DFT results

tetragonal Ca4Cu3AgTe4F4 (No. 121) by SOGGA11-X → calculated energy band gap 4.23 eV